Compound & Space group & System & Theory & Remark & Result \\
\hline
FeTi2(PO4)3 & R-3c & (10-14) surface, ending in O over TiO & DFT (r2SCAN) & - & work function 4.60 eV \\
Be$_2$Si$_2$As$_3$P & C2 & V$_\text{Be}$ center & r2SCAN with HSE06 band edges & further charges may be stable & unpaired electrons (charge +2) 0.00; unpaired electrons (charge 0) 0.00; unpaired electrons (charge -1) 1; unpaired electrons (charge -2) 0.00 \\
NdIrSi & P213 & (110) surface, ending in half a plane of Nd over NdIrSi & DFT (r2SCAN) & - & work function 2.68 eV \\
Ga$_8$As$_7$P & F-43m & V$_\text{As}$ (q = 0) center, 4a site (0, 0, 0), As-rich conditions & DFT (r2SCAN) & - & defect formation energy 3.86 eV \\
manganese tetrafluoride & I4$_1$/a & (211) face, terminated by F over F and 3 F & r2SCAN+U & - & outer atoms move out from slab middle (F) 0.18 Å \\
dysprosium(III) oxide & P-3m1 & (10-11) face, terminated by a half-occupied layer of O over Dy & DFT (r2SCAN) & 4f levels left out & filled surface states above valence top 0.20 eV; empty surface states below conduction bottom 0.48 eV; tensile surface stress averaged over directions 2.1 N/m \\
CaTi$_2$O$_5$ & Pbam & Ti$_\text{Ca}$ center & r2SCAN with HSE06 band edges & further charges may be stable & emission width at 300 K (electron capture at charge +3) 0.72 eV \\
wurtz-kesterite Li$_2$ZnSnSe$_4$ & - & Sn$_\text{Zn}$ center & r2SCAN with HSE06 band edges & - & emission width at 300 K (hole capture at charge 0) 0.40 eV \\
Ca$_4$MgSi$_2$N$_6$ & Fddd & small hole polaron & DFT (r2SCAN) & - & trapping energy 0.16 eV; level above valence band 0.90 eV; distortion energy 0.74 eV \\
Sc$_9$Mg$_3$O$_2$ & P-3m1 & (10-11) face, terminated by Sc$_3$Mg$_3$ over Sc$_6$O$_2$ & DFT (r2SCAN) & - & work function 3.16 eV \\
α-silicon nitride & P31c & Cr$_\text{Si}$ center, 6c site (0.08, 0.51, 0), most favorable growth conditions for this defect & r2SCAN with HSE06 band edges & - & formation energy with Fermi level at valence band top (charge -4) 22.79 eV \\
beta-Ga2O3 & C2/m & Sn on Ga's site next to interstitial H & hybrid DFT (HSE06) & shallow levels aren't counted & highest stable charge 2 e; lowest stable charge 0 e \\
EuAl2Ge2 & P-3m1 & (10-10) surface, ending in Eu over AlGe & DFT (r2SCAN) & - & work function 2.39 eV \\
monoclinic HfO2 & P21/c & In on Hf's site & hybrid DFT (HSE06) & the host may rearrange around In_Hf(+1); shallow levels aren't counted & highest stable charge 1 e \\
monoclinic aluminium niobate & - & - & DFT (r2SCAN) & - & energy of formation -3.09 eV per atom \\
MgHgSe2 & P3m1 & Mg vacancy & r2SCAN+rVV10 with HSE06 band edges & - & transition level above valence band (+2/-1) 0.39 eV; transition level below conduction band (+2/-1) 0.76 eV; transition level above valence band (-1/-2) 0.63 eV; transition level below conduction band (-1/-2) 0.51 eV \\
Sr$_2$CaO$_3$ & P-3m1 & V$_\text{Sr}$ center & hybrid DFT (HSE06) & - & transition level above valence band (-1/-2) 0.80 eV; transition level below conduction band (-1/-2) 4.07 eV \\
TlYbS$_2$ & R-3m & (0001) face, terminated by a half-occupied layer of Tl over S & DFT (r2SCAN) & - & work function 4.71 eV \\
Mg$_2$Ti$_3$O$_8$ & C2/m & (110) face, terminated by O over O and MgTi, from the bulk band edges & DFT (r2SCAN) & - & ionization potential 7.19 eV \\
FeTa$_2$Se$_5$ & Cmcm & - & r2SCAN+rVV10 & - & exfoliation energy 20.3 meV/Å²; exfoliation energy 69 meV/atom; layer work function 5.21 eV; layer thickness between outermost nuclei 4.53 Å; layer spacing in the crystal 6.56 Å \\
Ga$_4$SiO$_8$ & C2/m & small electron polaron & DFT (r2SCAN) & no self-trapped carrier was found & trapping energy 0.00 eV \\
Ti$_{2.5}$V$_{2.5}$Te$_4$ & I4/m & randomly mixed alloy & DFT (r2SCAN) & - & mean sizes of spin moments in atomic spheres (V) 1.97 μB; mean sizes of spin moments in atomic spheres (Ti) 0.83 μB \\
wurtzite AlN & P63mc & C on N's site next to a vacancy of Al & PBE0 & C_N–v_Al(+4) can rearrange into a lower defect; C_N–v_Al(+4) may not be converged; C_N–v_Al(+3) can rearrange into a lower defect; C_N–v_Al(+3) may not be converged; C_N–v_Al can rearrange into a lower defect & transition level above valence band (+4/+3) 1.23 eV \\
moganite (SiO2) & C2/c & interstitial Si & r2SCAN with HSE06 band edges & further charges may be stable & unpaired electrons (charge +4) 0.00; unpaired electrons (charge +2) 0.00; unpaired electrons (charge 0) 0.00; unpaired electrons (charge -1) 1; unpaired electrons (charge -2) 0.00 \\